{"compound": "Ir2As2TeSe", "space_group": "P2_1", "method": "AM05", "remark": "doubtful: it includes the strain energy of another functional's geometry", "energy of mixing from IrAsTe and IrAsSe in the P213 structure [meV/atom]": 27.00}